## magnesium-doped ZrO<sub>2</sub>, monoclinic P21/c polymorph, 3.12% cation-site substitution, 1.56% of O sites vacant as compensation, stress-free, Zr<sub>31</sub>MgO<sub>63</sub> SQS supercell, one configuration
HSE06 results
remark: not checked against measurements
calculated band gap (counting any defect levels): 5.17 eV

## rutile TiO2 with 1 Zr for Ti in 8 formula units, (110) film at 0% biaxial strain, space group C2/m
DD-PBE0 on r2SCAN+rVV10 geometries results
remark: not checked against measurements; for one orientation of the dopants
calculated band gap: 3.23 eV